Within PET-MAD-S 1.6+D3(BJ) (machine-learned potential), HgZn3S3Te (R3m) (+1.6% uniaxial strain along [1-100]) is found to have a volume per atom of 23 Å^3/atom. Within hybrid DFT (HSE06), SrMgCdH6 (P312) (remark: doubtful: it includes the strain energy of another functional's geometry) is found to have a ΔE_mix vs. P-31m SrMg2H6 and P-31m SrCd2H6 of -1.000 meV/atom. RbNCO (R3m) was studied in DFT (r2SCAN), where its heat of formation equals -1.1 eV atom⁻¹. Within N12, CoSnSi (F-43m) is found to have a heat of formation of -0.3 eV atom⁻¹.